Calculated properties

1. 4H-carborundum, Al atom occupying a C lattice site, 4H polytype, charge -1, on the C site with 4 Si at 1.89 Å: r2SCAN meta-GGA (remark: metastable, as the same atoms form a lower defect) q_Bader(Si) averaged over 4 atoms 2.2 Å from the defect center 1.43 e, Bader charge on a single Si atom at 3.1 Å from the defect centre 2.70 e, q_Bader(C) averaged over 10 atoms 3.2 Å from the defect center -2.74 e, q_Bader(Si) averaged over 2 atoms 4.8 Å from the defect center 2.75 e
2. monoclinic HfO₂(001) after fluorination, with 7.6 F atoms/nm² in bridge sites, Si atom (bonded to N and 3 C; one of 2 alike) of intact adsorbed SiMe3(NHSiMe3), coverage 0.95 per nm²: r²SCAN on r²SCAN+rVV10 geometries (remark: one of several forms of this termination; the surface is metastable, as it has a lower form) atoms-in-molecules (AIM) charge on Si in the ground state 2.88 e, q_Bader(Si) with the core hole (hole charge included) 2.15 e, adsorbate's uptake of Bader electrons in response to core ionisation (overstates the charge transfer) 0.09, highest minus lowest initial-state Si 2p3/2 core-level shift (CLS) among like atoms 0.06 eV